{"formula": "CuRhSiS4", "sg": "Imma", "xc": "r²SCAN", "modulus of rigidity (G) [GPa]": 64.7, "Young's modulus of elasticity [GPa]": 163, "Poisson's ratio (μ)": 0.26, "volumetric mass density [g cm⁻³]": 4.64, "bulk modulus B [GPa]": 115, "A^U": 0.24}
{"formula": "PdGaO2", "sg": "P63/mmc", "xc": "r²SCAN", "modulus of rigidity (G) [GPa]": 79.8, "Young's modulus of elasticity [GPa]": 210, "Poisson's ratio (μ)": 0.32, "volumetric mass density [g cm⁻³]": 7.66, "bulk modulus B [GPa]": 183, "A^U": 1.8}
{"formula": "Sr8ON4", "sg": "F-43m", "xc": "r2SCAN+rVV10", "modulus of rigidity (G) [GPa]": 18.3, "Young's modulus of elasticity [GPa]": 48.6, "Poisson's ratio (μ)": 0.33, "volumetric mass density [g cm⁻³]": 3.97, "bulk modulus B [GPa]": 46.4, "A^U": 1.7}
{"formula": "Sc4MgZnGa2", "sg": "R-3m", "xc": "r²SCAN", "modulus of rigidity (G) [GPa]": 46.9, "Young's modulus of elasticity [GPa]": 117, "Poisson's ratio (μ)": 0.24, "volumetric mass density [g cm⁻³]": 4.40, "bulk modulus B [GPa]": 76.2, "A^U": 1.9}
{"formula": "Hf6Rh7Al16", "sg": "Fm-3m", "xc": "r²SCAN", "modulus of rigidity (G) [GPa]": 76.2, "Young's modulus of elasticity [GPa]": 197, "Poisson's ratio (μ)": 0.29, "volumetric mass density [g cm⁻³]": 8.10, "bulk modulus B [GPa]": 158, "A^U": 0.65}
{"formula": "Na2SnTeO6", "sg": "P21/c", "xc": "r²SCAN", "modulus of rigidity (G) [GPa]": 96.3, "Young's modulus of elasticity [GPa]": 236, "Poisson's ratio (μ)": 0.22, "volumetric mass density [g cm⁻³]": 5.65, "bulk modulus B [GPa]": 142, "A^U": 0.17}
{"formula": "C6H2O2F4", "sg": "P21/c", "xc": "r2SCAN+rVV10", "modulus of rigidity (G) [GPa]": 6.5, "Young's modulus of elasticity [GPa]": 17.4, "Poisson's ratio (μ)": 0.35, "volumetric mass density [g cm⁻³]": 2.13, "bulk modulus B [GPa]": 15.3, "A^U": 6.5}
{"formula": "Ca2YIn", "sg": "P4mm", "xc": "r²SCAN", "modulus of rigidity (G) [GPa]": 17.6, "Young's modulus of elasticity [GPa]": 43.9, "Poisson's ratio (μ)": 0.25, "volumetric mass density [g cm⁻³]": 3.47, "bulk modulus B [GPa]": 29.1, "A^U": 2.2}
{"formula": "AgAsS2", "sg": "C2/c", "xc": "r²SCAN", "modulus of rigidity (G) [GPa]": 10.1, "Young's modulus of elasticity [GPa]": 26.5, "Poisson's ratio (μ)": 0.31, "volumetric mass density [g cm⁻³]": 4.50, "bulk modulus B [GPa]": 20.9, "A^U": 2.4, "lab value": "AgAsS2 (smithite, C2/c): density = 4.88 g/cm³"}
{"formula": "MgPd5Te", "sg": "P4/mmm", "xc": "r²SCAN", "modulus of rigidity (G) [GPa]": 49.6, "Young's modulus of elasticity [GPa]": 133, "Poisson's ratio (μ)": 0.34, "volumetric mass density [g cm⁻³]": 9.56, "bulk modulus B [GPa]": 135, "A^U": 0.78}
{"formula": "Ca3MgAg4", "sg": "P4/mmm", "xc": "r²SCAN", "modulus of rigidity (G) [GPa]": 17.1, "Young's modulus of elasticity [GPa]": 45.5, "Poisson's ratio (μ)": 0.33, "volumetric mass density [g cm⁻³]": 5.12, "bulk modulus B [GPa]": 45.4, "A^U": 0.29}
{"formula": "Ta2Nb5Pd", "sg": "I4/mmm", "xc": "r²SCAN", "modulus of rigidity (G) [GPa]": 56.8, "Young's modulus of elasticity [GPa]": 155, "Poisson's ratio (μ)": 0.37, "volumetric mass density [g cm⁻³]": 11.1, "bulk modulus B [GPa]": 192, "A^U": 0.22}